CaMo2O4 (I-4m2) by r²SCAN → density 6.02 g/cm³, ΔE vs. competing phases 172 meV per atom, cohesive energy 5.73 eV atom⁻¹
Ba3Bi4O12 (Im-3m) by r²SCAN → density 7.63 g/cm³, ΔE vs. competing phases 21 meV per atom, cohesive energy 4.34 eV atom⁻¹, DOS at EF 0.08 per eV per atom
CaNi2Zn3 (P6/mmm) by r2SCAN+rVV10 → density 6.45 g/cm³, ΔE vs. competing phases -32 meV per atom, cohesive energy 3.15 eV atom⁻¹, DOS at EF 0.50 per eV per atom
GaSiV6 (Pm-3) by r²SCAN → density 6.39 g/cm³, ΔE vs. competing phases 27 meV per atom, cohesive energy 4.81 eV atom⁻¹, DOS at EF 1.01 per eV per atom
B2Ca3Ni7 (R-3m) by r²SCAN → density 5.79 g/cm³, ΔE vs. competing phases -30 meV per atom, cohesive energy 4.58 eV atom⁻¹, DOS at EF 0.21 per eV per atom
HfZr5C5 (C2/m), no spin by r²SCAN → density 7.41 g/cm³, cohesive energy 7.56 eV atom⁻¹, DOS at EF 0.323 per eV per atom
Hf3ZrC4 (Pm-3m) by r2SCAN+rVV10 → density 11.15 g/cm³, ΔE vs. competing phases 4 meV per atom, cohesive energy 8.21 eV atom⁻¹, DOS at EF 0.12 per eV per atom
Na2Pt2As (C2/c) by r²SCAN → density 8.48 g/cm³, ΔE vs. competing phases 32 meV per atom, cohesive energy 3.83 eV atom⁻¹, DOS at EF 0.13 per eV per atom
Si2Ti2W (P4/mbm) by r²SCAN → density 7.60 g/cm³, ΔE vs. competing phases -38 meV per atom, cohesive energy 6.03 eV atom⁻¹, DOS at EF 0.31 per eV per atom
Mn3Co4Ga (Imm2) by r²SCAN → density 7.99 g/cm³, ΔE vs. competing phases 87 meV per atom, cohesive energy 4.05 eV atom⁻¹, DOS at EF 0.49 per eV per atom
N4TaZr3 (R-3m) by r²SCAN → density 9.10 g/cm³, ΔE vs. competing phases 98 meV per atom, cohesive energy 7.23 eV atom⁻¹, DOS at EF 0.34 per eV per atom
La2Pd2In (P4/mbm) by r²SCAN → density 8.09 g/cm³, ΔE vs. competing phases -27 meV per atom, cohesive energy 4.59 eV atom⁻¹, DOS at EF 0.62 per eV per atom